First-principles data

neutral Co atom interacting with a neutral Rb atom in vacuum, lowest electronic state found, spin-unrestricted
functional: scalar-relativistic LDA
remark: unlike r2SCAN's
net number of unpaired spins at a separation of 0.4 Å: 2
net number of unpaired spins at a separation of 1.8 Å: 0.00

an intermediate of the gas-phase ligand exchange Cu(Me-amd) + Zn(C2H5)2 → Cu(C2H5) + Zn(Me-amd)(C2H5), singlet, with both the old and the new bonds; Me-amd: N,N'-dimethylacetamidinate
functional: PW6B95-D3(BJ)//ωB97X-D3(BJ)
remark: not checked against measurements
H(298 K) − ΣH(free reactants, 298 K): -185.3 kJ mol⁻¹

clean (100) surface of TiN, reaction CF3C2H4SH → C3H4F3S* + H* (by S-H scission, on the surface's metal atoms), 1.16 nm² cell
functional: r²SCAN+rVV10
remark: a structure isn't fully relaxed
S–H separation at the saddle point for the bond that breaks: 1.76 Å
minimum possible magnitude of the transition state's imaginary frequency: 1015 cm-1
ZPE correction to ETS (reference: separated reactants): -0.13 eV

the gas-phase reaction Ru(EtCp)Me(CO)2 + H2 → RuHMe(CO)2 + EtCpH
functional: PBE0-D3(BJ)
remark: not checked against measurements; the saddle lies below the separated products; oxidative addition wasn't searched
one-step activation enthalpy at 298 K relative to the separated reactants: 209.2 kJ mol⁻¹
ΔS‡ (298 K, 1 bar), one step, relative to separated reactants: -105 J/(mol K)